Computed values

crystal & space group & system & theory & E_surf [J/m²] \\
\hline
Ga2GeSe & I-42d & (110) surface & r2SCAN & 0.63 \\
Fe2Ca2N3 & C2/m & (001) face & r2SCAN & 1.06 \\
tetragonal thallium monoselenide & - & (310) face & r2SCAN & 0.26 \\
LaIr2O6 & P-31m & (0001) surface & r2SCAN & 1.02 \\